{"formula": "amorphous SiO2 with 4.1 OH per nm²", "case": "reaction O-Si(OEt)3* + H2O → O-Si(OH)(OEt)2* + EtOH (co-reactant's ligand exchange; following O-H* + Si(OEt)4 → O-Si(OEt)3* + EtOH; the grafted Si is bonded to one O of the surface), 1.45 nm² cell", "xc": "transition-state theory on HSE06-D3(BJ)//r²SCAN+rVV10", "remark": "r2SCAN+rVV10 missed its lab check on barriers; a higher saddle may lie on the way; a lower path may exist; one patch of a glass that a learned potential made", "log10 r (r in s⁻¹ per free site), from the gas phase at 1 Torr and 100 °C": -7.8, "log10 r (r in s⁻¹ per free site), from the gas phase at 1 Torr and 200 °C": -5.9, "log10 r (r in s⁻¹ per free site), from the gas phase at 1 Torr and 300 °C": -4.7, "log10 r (r in s⁻¹ per free site), from the gas phase at 1 Torr and 400 °C": -3.8, "base-10 logarithm of the rate constant (s⁻¹) at 100 °C, with the adsorbed state as the initial state": -3.1, "base-10 logarithm of the rate constant (s⁻¹) at 200 °C, with the adsorbed state as the initial state": -0.1}
{"formula": "monoclinic gallia", "case": "Cr substituting for Ga, charge +2, spin 1/2, on the Ga site with 4 O at a mean 1.84 Å, about Cs symmetry, nucleus: O with 1 Cr at 1.69 Å and 1 Ga at 2.14 Å, 1.69 Å from the atom with the most spin", "xc": "hybrid DFT (HSE06)", "¹⁷O Fermi contact term [MHz]": 1.67, "¹⁷O anisotropic hfi parameter (A∥ − a)/2 [MHz]": -8.80, "N↑ − N↓ in the atom's Voronoi cell [electrons]": -0.014, "s-orbital spin population in the atom's PAW sphere [electrons]": -0.001, "atomic p spin population ρp (PAW sphere) [electrons]": -0.020}
{"formula": "pair of hydrogen atoms in a single oxygen vacancy in a-InGaZnO4 at a low density of 5.24 g/cm³", "xc": "DD-PBE0", "remark": "a learned potential made the glass; not checked against measurements", "standard deviation of the easiest single hop's barrier height over sites, for H hopping from metal to metal in charge state 0 [eV]": 0.40, "RMS deviation from the site average of the lowest one-jump barrier in charge state 0, from two M–H to one M–H and one OH (M = metal) [eV]": 0.36, "σ over sites of the lowest single-step Ea (2 M–H → H2, q = 0) [eV]": 0.30}
{"formula": "ScPt2Si", "sg": "Cmcm", "case": "r2SCAN structure, axes a < c < b", "xc": "LAK + Boltzmann transport with a constant relaxation time", "remark": "the same calculation in r2SCAN missed its lab check on Hall coefficients for a constant mean free path; a component's sign depends on the scattering that is assumed; so anisotropic that a polycrystal's value can lie far from the mean", "ordinary Hall coefficient for B ∥ a and ωcτ ≪ 1 at 295 K (RH < 0 for electrons) [×10⁻¹⁰ m³/C]": -2.58, "295 K ordinary Hall coeff. (low field, B along b, − for electrons, + for holes) [×10⁻¹⁰ m³/C]": 2.33, "normal Hall coefficient at 295 K in a weak magnetic field parallel to c (negative for n-type conduction) [×10⁻¹⁰ m³/C]": 2.34, "direction-averaged initial slope dρ_H/dB of the ordinary Hall resistivity at 295 K (negative if electron-like) [×10⁻¹⁰ m³/C]": 0.697}
{"formula": "pristine Mo(110)", "case": "(tert-butylimido)tris(dimethylamido)tantalum adsorbed, 1.12 nm² cell", "xc": "RPBE//r²SCAN+rVV10", "remark": "not checked against measurements", "ΔE_ads for the molecularly adsorbed state (negative = stable) [eV]": 0.00}
{"formula": "gaseous PCl2(SMe)", "case": "name: dichloro(methanethiolato)phosphine", "xc": "ωB97X-D3(BJ)", "distance from the phosphorus centre to a ligand chlorine atom [Å]": 2.058, "R_P–S [Å]": 2.068, "Cl-P-Cl bond angle [deg]": 99, "smallest Cl–P–S valence angle [deg]": 102, "largest angle subtended at P by Cl and S [deg]": 103}
{"formula": "m-phase ZrO2 (P21/c) containing lanthanum at 6.25% and tantalum at 6.25% of all cations", "case": "stress-free, one quasi-random Zr28La2Ta2O64 cell", "xc": "DFT (PBEsol)", "remark": "not checked against measurements", "average high-frequency dielectric constant ε∞": 5.33}
{"formula": "Si(100)-(2×1):H with H–Si–Si–H dimers", "case": "C atom (in C2HF3O2; bonded to 2 O and C, and to Si of the surface) of reacted CF3COOH (inserted into a surface Si-Si bond), coverage 0.85 per nm²", "xc": "r²SCAN on r²SCAN+rVV10 geometries", "remark": "other products may be lower", "net Bader charge of the carbon atom in the ground state [e]": 0.59, "Bader charge on core-ionised C, counting the hole's positive charge [e]": -0.14, "number of electrons gained by the adsorbate on core-hole formation from Bader analysis, which overestimates the charge transfer": 0.34}
{"formula": "isolated neutral P–Pb atom pair", "case": "lowest electronic state found, relative to the separate atoms", "xc": "scalar-relativistic ωB97M-V", "remark": "not checked against measurements", "E_int at R = 0.7 Å [eV]": 614.0, "E_int at R = 0.8 Å [eV]": 374.3, "E_int at R = 0.9 Å [eV]": 231.4}
{"formula": "Sc7P3", "sg": "P6_3mc, No. 186", "xc": "rev-vdW-DF2", "maximum phonon frequency without non-analytical term correction (NAC) [cm-1]": 356, "zero-point vibrational energy (ZPVE) [eV per atom]": 0.038, "S_vib at 298 K per mole of formula units [J/(mol K)]": 287.4}
{"formula": "the gas-phase dissociative ionization e⁻ + SiClBr2 → SiClBr + Br⁺ + 2 e⁻", "xc": "r²SCAN-D4//ωB97X-D3(BJ)", "remark": "not checked against measurements", "thermochemical threshold at 0 K [eV]": 14.29}
{"formula": "product complex of the gas-phase ligand exchange Mo(CH2CHCH2)Cp(CO)2 + Si2H6 → MoHCp(CO)2 + CH2CHCH2SiH2SiH3", "case": "singlet", "xc": "PBE0-D3(BJ)//ωB97X-D3(BJ)", "remark": "not checked against measurements", "ΔH_298 with respect to the isolated reactants [kJ/mol]": -10.3}
{"formula": "4H-silicon carbide", "case": "F substituting for C complexed with a C vacancy, 4H polytype, charge -1, on the C site with 4 Si at 1.89 Å, atom: Si with 2 C at 2.19 to 2.20 Å, 3 Si at 2.31 to 2.44 Å and 1 F at 2.58 Å, 1.0 Å from the defect", "xc": "DFT (r2SCAN)", "net Bader charge on Si in the ground state [e]": 1.22, "shift in the QTAIM atomic charge of Si from its value in the defect-free crystal [e]": -1.51}
{"formula": "V_O near the orthorhombic Hf0.5Zr0.5O2(100)/amorphous SiO2 interface", "case": "0.7 Å into the orthorhombic Hf0.5Zr0.5O2 from interface 1, total charge 0, reaction: the O vacancy + H2 → 2 H on its cations", "xc": "hybrid DFT (HSE06)", "remark": "one path at one site in one model; the H2 is bound to the site; a doubtful saddle; no saddle lies above both ends; more than one step, with one saddle converged; not checked against measurements", "ETS relative to neutral site + H2(g) [eV]": 0.74}
{"formula": "gas-phase reaction HfCp2Cl2 + HOSiH2OSiH2OH → Hf(OSiH2OSiH2OH)CpCl2 + CpH", "case": "path: direct proton transfer from the second OH; second reactant: a molecular model of a pair of neighbouring silanols; surface modeled: silica", "xc": "transition-state theory with Eckart tunneling on r²SCAN-D4//ωB97X-D3(BJ)", "remark": "not checked against measurements; part of the path wasn't followed, so the barrier may be higher; a far lower saddle may exist", "log10(k∞/cm³ molecule⁻¹ s⁻¹) at 100 °C": -19.6, "log10(k∞/cm³ molecule⁻¹ s⁻¹) at 200 °C": -19.2, "log10(k∞/cm³ molecule⁻¹ s⁻¹) at 300 °C": -18.9, "log10(k∞/cm³ molecule⁻¹ s⁻¹) at 400 °C": -18.7}
{"formula": "Y-doped wurtzite GaN with Y on 33.3% of cation sites", "case": "(0001) film at +3% biaxial strain, one quasi-random Ga32Y16N48 cell", "xc": "r²SCAN+rVV10", "density [g/cc]": 5.500, "ω_eff,⊥ of the polar phonons (⊥ c) [cm-1]": 443, "effective frequency of polar phonons polarised along c [cm-1]": 366}